{"formula": "Nb4B2SnAs", "sg": "P-6m2", "case": "Mo substituting for Nb (site 1 of 2), 1 in 16", "xc": "BEEF-vdW", "electronic DOS in a window of about ±0.4 eV centered on the Fermi energy [states/eV per atom]": 0.365}
{"formula": "Co₇Al", "sg": "No. 225", "case": "neutral vacant Al site, 32-atom host supercell", "xc": "LDA", "electronic DOS in a window of about ±0.4 eV centered on the Fermi energy [states/eV per atom]": 1.507, "near-EF spin polarization [%]": -50.47, "M_tot per cell [μ_B]": 39.7, "largest local spin magnetic moment μ_spin [μ_B]": 1.528}
{"formula": "MgHfPt₂Sb₂", "sg": "No. 43", "case": "neutral antisite Mg on the Pt sublattice, relative to the pure elements, supercell of 24 atoms", "xc": "PBEsol", "formation enthalpy [eV]": 4.2}
{"formula": "V₂Ni₈AlGa", "sg": "No. 2", "xc": "HSE06", "calculated bandgap energy [eV]": 0.0}